MS2 gives Ga<sub>2</sub>B<sub>2</sub>N<sub>3</sub>P (space group P3m1) (same cell size and shape as Al<sub>2</sub>B<sub>2</sub>N<sub>3</sub>P) an average DOS within approximately ±0.2 eV of the Fermi level of 0.207 states/eV per atom.

PBEsol gives Pb<sub>3</sub>Si<sub>5</sub> (space group Pmm2) (uniaxial strain ∥ [100]: -0.5%) an average DOS within approximately ±0.2 eV of the Fermi level of 0.292 states/eV per atom, an energy relative to the unstrained structure of 0.113 meV atom⁻¹ and a uniaxial stress (tension positive) of -0.242 GPa.

PBEsol gives Ge<sub>4</sub>SiC<sub>3</sub> (space group P3m1) an average DOS within approximately ±0.2 eV of the Fermi level of 0.278 states/eV per atom.

PBEsol predicts that TaC (space group P6<sub>3</sub>/mmc) has an average DOS within approximately ±0.2 eV of the Fermi level of 0.416 states/eV per atom and an average electron speed at the Fermi level of 6.411 10⁵ m/s.

r2SCAN predicts that TiNb<sub>4</sub>CN<sub>4</sub> (space group C2/m) (uniaxial strain ∥ [100]: +3%) has an average DOS within approximately ±0.2 eV of the Fermi level of 0.405 states/eV per atom, an energy relative to the unstrained structure of 9.320 meV atom⁻¹ and a uniaxial stress (tension positive) of 9.365 GPa.

LDA predicts that NiCu<sub>3</sub> (space group Cmmm) (+2.4% (100) biaxial strain) has an average DOS within approximately ±0.2 eV of the Fermi level of 0.489 states/eV per atom and an average electron speed at the Fermi level of 5.128 10⁵ m/s.

r2SCAN predicts that Si<sub>4</sub>C<sub>3</sub>Ge (space group P3m1) has an average DOS within approximately ±0.2 eV of the Fermi level of 0.183 states/eV per atom.

PBEsol gives ordered Sb<sub>0.5</sub>P<sub>1.5</sub>Ga (space group Imm2) (under 8 GPa) an average DOS within approximately ±0.2 eV of the Fermi level of 0.375 states/eV per atom.

PBEsol gives CsCl-type BeCo an average DOS within approximately ±0.2 eV of the Fermi level of 0.900 states/eV per atom, an average electron speed at the Fermi level of 3.629 10⁵ m/s, a spin polarization near E<sub>F</sub> of -54.02 %, a maximum site-projected spin moment of 0.407 Bohr magnetons, an orientationally averaged unscreened plasma frequency of 7.176 eV and a ρ × λ (directional average) of 4.740 10⁻¹⁶ Ω m².

PBE gives rock-salt HfN an average DOS within approximately ±0.2 eV of the Fermi level of 0.313 states/eV per atom, an average electron speed at the Fermi level of 10.60 10⁵ m/s, a Voigt–Reuss–Hill shear modulus of 159.2 GPa, a Hill-averaged Young's modulus of 399.6 GPa, a C11 of 593.0 GPa and a C12 of 111.1 GPa. Measurements on HfN (Fm-3m) find a shear modulus of 202 GPa (cubic), a Young's modulus of 464 GPa (NaCl type), a C11 of 679 GPa (rock salt) and a C12 of 119 GPa (rock salt).

LDA gives NiSi (space group Fm-3m) an average DOS within approximately ±0.2 eV of the Fermi level of 0.548 states/eV per atom, an average electron speed at the Fermi level of 8.306 10⁵ m/s and an energy relative to the P213 phase of 513.2 meV atom⁻¹.

MS2 gives LaAu (space group Cmcm) (+1% biaxial strain in the (001) plane, other dimensions held) an average DOS within approximately ±0.2 eV of the Fermi level of 0.742 states/eV per atom and an average electron speed at the Fermi level of 4.365 10⁵ m/s.

LDA gives Be<sub>2</sub>Hf<sub>2</sub>AlSb (space group P-6m2) (+1.6% (0001) biaxial strain) an average DOS within approximately ±0.2 eV of the Fermi level of 0.202 states/eV per atom, an energy relative to the unstrained structure of 5.651 meV atom⁻¹ and an average in-plane stress (tensile positive) of 3.590 GPa.

PBEsol predicts that Hf2N (space group P42/mnm) (+1.5% biaxial strain in the (001) plane) has an average DOS within approximately ±0.2 eV of the Fermi level of 0.415 states/eV per atom and an average in-plane stress (tensile positive) of 6.235 GPa.

PBE predicts that BaPbCuO3 (space group Imm2) (at 2.5 GPa) has an average DOS within approximately ±0.2 eV of the Fermi level of 0.119 states/eV per atom.

LDA predicts that Ni<sub>6</sub>Ge<sub>2</sub>P (space group P-62m) has an average DOS within approximately ±0.2 eV of the Fermi level of 0.219 states/eV per atom.

r2SCAN gives RuMo (space group P-6m2) an average DOS within approximately ±0.2 eV of the Fermi level of 0.844 states/eV per atom and an average electron speed at the Fermi level of 5.291 10⁵ m/s.

PBE predicts that LiMg<sub>2</sub>Ag (space group Fm-3m) (uniaxial strain ∥ [111]: +1.5%) has an average DOS within approximately ±0.2 eV of the Fermi level of 0.347 states/eV per atom, an average electron speed at the Fermi level of 10.26 10⁵ m/s, an energy relative to the unstrained structure of 1.073 meV atom⁻¹ and a uniaxial stress (tension positive) of 1.308 GPa.

r2SCAN gives a sheet of NbS2 an average DOS within approximately ±0.2 eV of the Fermi level of 0.945 states/eV per atom and an average two-dimensional elastic modulus E<sub>2D</sub> of 92.64 N/m.

LDA predicts that Fe<sub>3</sub>RhN (space group Pm-3m) (+1.6% (111) biaxial strain) has an average DOS within approximately ±0.2 eV of the Fermi level of 1.220 states/eV per atom, a spin polarization near E<sub>F</sub> of -6.45 %, a maximum site-projected spin moment of 1.960 Bohr magnetons, an energy relative to the unstrained structure of 4.679 meV atom⁻¹ and an average in-plane stress (tensile positive) of 5.146 GPa.

r2SCAN+rVV10 predicts that a freestanding sheet of NbWS<sub>2</sub>Se<sub>2</sub> has an average DOS within approximately ±0.2 eV of the Fermi level of 0.565 states/eV per atom.

PBEsol predicts that PtCoSi<sub>4</sub> (space group R-3m) has an average DOS within approximately ±0.2 eV of the Fermi level of 0.195 states/eV per atom.

PBEsol gives BaNbO3 (space group Pm-3m) (on the lattice of EuNbO3) (remark: doubtful) an average DOS within approximately ±0.2 eV of the Fermi level of 0.226 states/eV per atom.

LDA gives ordered GaSn<sub>0.75</sub>Ge<sub>0.25</sub> (space group I-42m) (remark: doubtful) an average DOS within approximately ±0.2 eV of the Fermi level of 0.440 states/eV per atom.